IrPdAl2 (space group P4/mmm, tetragonal) / DFT (r2SCAN) / shortest Ir–Al bond length: 2.60 Å / shortest Pd–Al bond length: 2.66 Å
CeIrSn (space group P-62m) / DFT (r2SCAN) / shortest Ir–Sn bond length: 2.77 Å / shortest Ce–Ir bond length: 3.03 Å